## ZnCdSn2P3As (P1), +2% biaxial strain in the (001) plane
HSE06 results
calculated min. direct gap: 0.968 eV
strain energy: 5.581 meV atom⁻¹
⟨σ_∥⟩ (tension positive): 1.766 GPa

## RuMoCN (Amm2, no. 38)
r2SCAN results
unit cell dimension a: 2.912 angstrom
unit cell dimension b: 5.584 angstrom
unit-cell parameter c: 9.894 angstrom
mass per unit volume: 9.210 g/cm³
avg. NN distance r_NN: 2.095 angstrom

## CaIrSn (P4/nmm)
r2SCAN results
lowest optical-branch frequency at the BZ center (negative for an imaginary mode): 87.17 1/cm

## LuAl2Ga2N5 (R3m, no. 160)
r2SCAN+rVV10 results
calculated min. direct gap: 2.666 eV